First-principles data

amorphous In-Ga-Zn-O (In:Ga:Zn = 2:1:3), In atom (bonded to 6 O; 3.60 Å from the defect) at an O vacancy holding one H (charge -1; as H on metal; the missing O was bonded to 2 In and 2 Zn; nearest metals Zn at 1.5 Å, In at 1.7 Å, Zn at 2.1 Å, In at 2.5 Å and In at 3.5 Å) / LAK on r2SCAN geometries (remark: such values missed their lab check, which had only other elements; a learned potential made the glass; it may ionize in a larger cell; metals trap two of the electrons, and in HSE06 such forms are almost never as stable as charge +1) / quadrupole coupling C_Q of ¹¹⁵In: 168 MHz
amorphous In-Ga-Zn-O (In:Ga:Zn = 10:1:1), In atom (bonded to 6 O; 3.95 Å from the defect) at an O vacancy holding two H (charge 0; as two H on metals; the missing O was bonded to 2 In and 1 Ga; nearest metals In at 1.8 Å, In at 2.1 Å, Ga at 2.9 Å, In at 3.2 Å and In at 3.5 Å) / HSE06 on r2SCAN geometries (remark: such values missed their lab check, which had only other elements; a learned potential made the glass) / quadrupole coupling C_Q of ¹¹⁵In: -177 MHz
amorphous In-Ga-Zn-O (In:Ga:Zn = 1:1:2), In atom (with a share of the trapped electrons; neighbours O at 2.17, 2.19, 2.25, 2.43 and 2.57 Å; nearest metal Zn at 2.69 Å; 1.89 Å from the defect) at an O vacancy (charge 0; the missing O was bonded to 2 In and 2 Zn; nearest metals Zn at 1.6 Å, In at 1.9 Å, In at 2.4 Å, Zn at 2.6 Å and Ga at 3.3 Å) / HSE06 on r2SCAN geometries (remark: such values missed their lab check, which had only other elements; a learned potential made the glass) / quadrupole coupling C_Q of ¹¹⁵In: -141 MHz / field-gradient asymmetry η: 0.83
amorphous In-Ga-Zn-O (In:Ga:Zn = 2:1:2), In atom (bonded to 4 O at 1.99 to 2.10 Å), undefected host, quenched structure no. 6 / r2SCAN with semicore states (remark: such values missed their lab check, which had only other elements; a learned potential made the glass; the sign means little, as η is near 1) / quadrupole coupling C_Q of ¹¹⁵In: 251 MHz
amorphous InGaZnO4 of low density (5.53 g/cm³), In atom (neighbours O at 2.06, 2.19, 2.24 and 2.32 Å; H at 1.73 Å; nearest metal Zn at 2.94 Å; 1.73 Å from the defect) at an O vacancy with one H 4.3 Å away (charge +1; as H on metal; the missing O was bonded to 3 Ga and 1 Zn; the metals nearest to the vacant site are Ga at 2.1 Å, Zn at 2.2 Å, Ga at 2.4 Å, Ga at 2.5 Å and Ga at 3.1 Å) / r²SCAN (remark: such values missed their lab check, which had only other elements; a learned potential made the glass; the structure isn't a minimum in HSE06) / quadrupole coupling C_Q of ¹¹⁵In: -315 MHz / field-gradient asymmetry η: 0.60
amorphous In-Ga-Zn-O (In:Ga:Zn = 3:2:1), In atom (neighbours O at 2.10, 2.10, 2.15, 2.17 and 2.43 Å; H at 1.87 Å; nearest metal In at 3.12 Å; 1.87 Å from the defect) at an O vacancy holding one H (charge -1; as H on metal; the missing O was bonded to 3 In; nearest metals In at 1.9 Å, In at 2.0 Å, In at 2.4 Å, In at 3.0 Å and Ga at 3.5 Å) / r²SCAN (remark: such values missed their lab check, which had only other elements; a learned potential made the glass; metals trap two of the electrons, and in HSE06 such forms are almost never as stable as charge +1) / quadrupole coupling C_Q of ¹¹⁵In: -149 MHz / field-gradient asymmetry η: 0.75
amorphous indium zinc oxide with an atomic In:Zn ratio of 2:1, In atom (bonded to 5 O; 2.67 Å from the defect) at interstitial H (charge +1; as a hydroxyl; nearest metals Zn at 2.4 Å, In at 2.6 Å, In at 2.7 Å, In at 2.7 Å and Zn at 3.0 Å) / LAK on r2SCAN geometries (remark: such values missed their lab check, which had only other elements; a learned potential made the glass; includes a lasting rearrangement of the glass; the sign means little, as η is near 1) / quadrupole coupling C_Q of ¹¹⁵In: -258 MHz
amorphous indium gallium oxide with an atomic In:Ga ratio of 1:2, In atom (bonded to 6 O at 2.12 to 2.38 Å), undefected host, quenched structure no. 3 / LAK on r2SCAN geometries (remark: such values missed their lab check, which had only other elements; a learned potential made the glass; the sign means little, as η is near 1) / quadrupole coupling C_Q of ¹¹⁵In: 140 MHz
amorphous In-Zn oxide (In:Zn = 1:5), In atom (bonded to 6 O at 2.08 to 2.52 Å), defect-free, quenched sample 5 / LAK on r2SCAN geometries (remark: such values missed their lab check, which had only other elements; a learned potential made the glass) / quadrupole coupling C_Q of ¹¹⁵In: -182 MHz
amorphous indium gallium oxide with an atomic In:Ga ratio of 3:1, In atom (bonded to 6 O and 1 H; to 6 O without the defect; 1.93 Å from the defect) at interstitial H (charge -1; as H on metal; nearest metals In at 1.8 Å, In at 1.9 Å, In at 2.9 Å, In at 3.2 Å and In at 3.3 Å) / LAK on r2SCAN geometries (remark: such values missed their lab check, which had only other elements; a learned potential made the glass; usually not the lowest form at this charge) / quadrupole coupling C_Q of ¹¹⁵In: 64 MHz
amorphous indium gallium oxide with an atomic In:Ga ratio of 2:1, In atom (bonded to 6 O; 3.12 Å from the defect) at an O vacancy holding two H (charge +2; as one H on metal and a hydroxyl; the missing O was bonded to 2 In and 2 Ga; nearest metals Ga at 1.8 Å, Ga at 1.9 Å, In at 2.7 Å, In at 3.2 Å and Ga at 3.5 Å) / LAK on r2SCAN geometries (remark: such values missed their lab check, which had only other elements; a learned potential made the glass; includes a lasting rearrangement of the glass) / quadrupole coupling C_Q of ¹¹⁵In: -316 MHz
a-In2O3, In atom (bonded to 6 O at 2.09 to 2.34 Å), undefected host, quenched structure no. 6 / r2SCAN with semicore states (remark: such values missed their lab check, which had only other elements; a learned potential made the glass) / quadrupole coupling C_Q of ¹¹⁵In: 171 MHz
amorphous In-Zn oxide (In:Zn = 5:1), In atom (bonded to 6 O at 2.11 to 2.44 Å), defect-free, quenched sample 4 / LAK on r2SCAN geometries (remark: such values missed their lab check, which had only other elements; a learned potential made the glass) / quadrupole coupling C_Q of ¹¹⁵In: 165 MHz
amorphous indium zinc oxide with an atomic In:Zn ratio of 1:1, In atom (bonded to 5 O; 3.85 Å from the defect) at an O vacancy holding one H (charge -1; as H on metal; the missing O was bonded to 1 In and 2 Zn; nearest metals Zn at 1.8 Å, In at 2.4 Å, Zn at 2.4 Å, In at 3.4 Å and Zn at 3.7 Å) / HSE06 on r2SCAN geometries (remark: such values missed their lab check, which had only other elements; a learned potential made the glass; it may ionize in a larger cell; metals trap two of the electrons, and in HSE06 such forms are almost never as stable as charge +1) / quadrupole coupling C_Q of ¹¹⁵In: 203 MHz
amorphous In-Ga-Zn-O (In:Ga:Zn = 5:1:3), In atom (neighbours O at 2.04, 2.20, 2.21, 2.35 and 2.43 Å; H at 1.89 Å; nearest metal Zn at 3.18 Å; 1.89 Å from the defect) at an O vacancy with one H 3.7 Å away (charge +1; as H on metal; the missing O was bonded to 3 In and 1 Zn; the metals nearest to the vacant site are Zn at 1.6 Å, In at 2.1 Å, In at 2.6 Å, Zn at 3.0 Å and In at 3.0 Å) / HSE06 on r2SCAN geometries (remark: such values missed their lab check, which had only other elements; a learned potential made the glass) / quadrupole coupling C_Q of ¹¹⁵In: -295 MHz / field-gradient asymmetry η: 0.68
amorphous In-Ga-Zn-O (In:Ga:Zn = 4:1:1), In atom (bonded to 6 O; 3.73 Å from the defect) at interstitial H (charge -1; as H on metal; nearest metals Zn at 1.6 Å, In at 1.9 Å, Ga at 2.8 Å, In at 2.9 Å and Ga at 3.0 Å) / LAK on r2SCAN geometries (remark: such values missed their lab check, which had only other elements; a learned potential made the glass; usually not the lowest form at this charge; includes a lasting rearrangement of the glass; the sign means little, as η is near 1) / quadrupole coupling C_Q of ¹¹⁵In: -109 MHz
amorphous indium zinc oxide with an atomic In:Zn ratio of 1:2, In atom (bonded to 6 O; 3.45 Å from the defect) at interstitial H (charge -1; as H on metal; nearest metals In at 1.9 Å, In at 2.0 Å, Zn at 2.8 Å, In at 2.9 Å and Zn at 3.1 Å) / LAK on r2SCAN geometries (remark: such values missed their lab check, which had only other elements; a learned potential made the glass; usually not the lowest form at this charge) / quadrupole coupling C_Q of ¹¹⁵In: -146 MHz
amorphous In-Ga-Zn-O (In:Ga:Zn = 1:2:1), In atom (bonded to 5 O; 2.95 Å from the defect) at interstitial H (charge +1; as a hydroxyl; nearest metals Ga at 2.3 Å, Ga at 2.4 Å, In at 2.8 Å, Ga at 2.9 Å and In at 3.0 Å) / LAK on r2SCAN geometries (remark: such values missed their lab check, which had only other elements; a learned potential made the glass; includes a lasting rearrangement of the glass) / quadrupole coupling C_Q of ¹¹⁵In: -249 MHz
amorphous In-Ga oxide (In:Ga = 1:1), In atom (bonded to 7 O; to 6 O without the defect; 3.56 Å from the defect) at an O vacancy with one H 3.2 Å away (charge -1; as H on metal; the missing O was bonded to 3 In and 1 Ga; the metals nearest to the vacant site are Ga at 1.7 Å, In at 1.8 Å, In at 2.5 Å, Ga at 3.6 Å and Ga at 3.7 Å) / LAK on r2SCAN geometries (remark: such values missed their lab check, which had only other elements; a learned potential made the glass; metals trap two of the electrons, and in HSE06 such forms are almost never as stable as charge +1) / quadrupole coupling C_Q of ¹¹⁵In: 219 MHz
amorphous In-Ga-Zn oxide (In:Ga:Zn = 1:1:4), In atom (with a share of the trapped electrons; neighbours O at 2.14, 2.22, 2.23 and 2.26 Å; nearest metal Zn at 2.63 Å; 4.28 Å from the defect) at interstitial H (charge -1; as a hydroxyl; nearest metals Zn at 2.3 Å, Zn at 2.7 Å, Zn at 2.7 Å, Ga at 2.8 Å and In at 2.8 Å) / LAK on r2SCAN geometries (remark: such values missed their lab check, which had only other elements; a learned potential made the glass; metals trap two of the electrons, and in HSE06 such forms are almost never as stable as charge +1; includes a lasting rearrangement of the glass) / quadrupole coupling C_Q of ¹¹⁵In: -273 MHz / field-gradient asymmetry η: 0.43
amorphous In-Ga-Zn-O (In:Ga:Zn = 5:1:6), In atom (bonded to 6 O; 3.77 Å from the defect) at an O vacancy (charge 0; the missing O was bonded to 1 In and 2 Zn; nearest metals In at 1.3 Å, Zn at 1.7 Å, Zn at 2.7 Å, Zn at 2.8 Å and Zn at 3.2 Å) / LAK on r2SCAN geometries (remark: such values missed their lab check, which had only other elements; a learned potential made the glass; includes a lasting rearrangement of the glass) / quadrupole coupling C_Q of ¹¹⁵In: 123 MHz
amorphous indium zinc oxide with an atomic In:Zn ratio of 1:3, In atom (with a share of the trapped electrons; neighbours O at 2.14, 2.20, 2.21 and 2.38 Å; nearest metal Zn at 2.81 Å; 1.89 Å from the defect) at an O vacancy with one H 2.2 Å away (charge -1; as H on metal; the missing O was bonded to 1 In and 3 Zn; the metals nearest to the vacant site are Zn at 1.6 Å, In at 1.9 Å, Zn at 2.1 Å, Zn at 2.2 Å and Zn at 3.2 Å) / HSE06 on r2SCAN geometries (remark: such values missed their lab check, which had only other elements; a learned potential made the glass; the structure isn't a minimum in HSE06; it may ionize in a larger cell; metals trap two of the electrons, and in HSE06 such forms are almost never as stable as charge +1) / quadrupole coupling C_Q of ¹¹⁵In: -255 MHz / field-gradient asymmetry η: 0.03
amorphous In-Ga-Zn-O (In:Ga:Zn = 3:1:2), In atom (bonded to 7 O; 2.46 Å from the defect) at an O vacancy holding two H (charge +2; as one H on metal and a hydroxyl; the missing O was bonded to 1 In and 2 Zn; nearest metals Zn at 1.9 Å, Zn at 2.0 Å, In at 2.1 Å, In at 3.3 Å and Ga at 3.4 Å) / LAK on r2SCAN geometries (remark: such values missed their lab check, which had only other elements; a learned potential made the glass) / quadrupole coupling C_Q of ¹¹⁵In: -95 MHz
amorphous In-Ga-Zn-O (In:Ga:Zn = 1:3:6), In atom (bonded to 5 O at 2.05 to 2.24 Å), undefected host, quenched structure no. 6 / r2SCAN with semicore states (remark: such values missed their lab check, which had only other elements; a learned potential made the glass) / quadrupole coupling C_Q of ¹¹⁵In: -164 MHz
amorphous In-Ga-Zn oxide (In:Ga:Zn = 3:1:1), In atom (bonded to 5 O; 3.69 Å from the defect) at an O vacancy (charge +2; the missing O was bonded to 1 In and 2 Ga; nearest metals Ga at 2.1 Å, Ga at 2.2 Å, In at 2.8 Å, In at 3.4 Å and In at 3.5 Å) / HSE06 on r2SCAN geometries (remark: such values missed their lab check, which had only other elements; a learned potential made the glass) / quadrupole coupling C_Q of ¹¹⁵In: -175 MHz
amorphous In-Ga-Zn oxide (In:Ga:Zn = 2:2:1), In atom (bonded to 5 O; 3.69 Å from the defect) at interstitial H (charge +1; as a hydroxyl; nearest metals In at 2.7 Å, Zn at 2.9 Å, In at 3.0 Å, Zn at 3.0 Å and In at 3.0 Å) / HSE06 on r2SCAN geometries (remark: such values missed their lab check, which had only other elements; a learned potential made the glass; includes a lasting rearrangement of the glass) / quadrupole coupling C_Q of ¹¹⁵In: -120 MHz
amorphous In-Ga-Zn-O (In:Ga:Zn = 2:1:1), In atom (bonded to 6 O; 3.82 Å from the defect) at interstitial H (charge -1; as a hydroxyl; nearest metals Ga at 2.2 Å, Zn at 2.3 Å, In at 2.4 Å, In at 3.0 Å and In at 3.0 Å) / HSE06 on r2SCAN geometries (remark: such values missed their lab check, which had only other elements; a learned potential made the glass; it may ionize in a larger cell; metals trap two of the electrons, and in HSE06 such forms are almost never as stable as charge +1) / quadrupole coupling C_Q of ¹¹⁵In: -141 MHz
amorphous indium gallium oxide with an atomic In:Ga ratio of 1:5, In atom (bonded to 6 O at 2.10 to 2.36 Å), undefected host, quenched structure no. 5 / LAK on r2SCAN geometries (remark: such values missed their lab check, which had only other elements; a learned potential made the glass) / quadrupole coupling C_Q of ¹¹⁵In: 184 MHz